1. monoclinic ZrO₂, substitutional Cl on the O site next to substitutional N on the O site (Cl_O–N_O), charge +3, spin 1/2, on the O site with 3 Zr at a mean 2.09 Å and the O site with 3 Zr at a mean 2.09 Å, about C1 symmetry, nucleus: Zr with 6 O at 2.07 to 2.34 Å and 1 N at 2.26 Å, 2.26 Å from the atom with the most spin: PBEsol on HSE06 geometries (remark: the isotropic part is numerically unsure by about 3 MHz; the isotropic part lacks core polarization) ⁹¹Zr Fermi contact term A_iso 4.65 MHz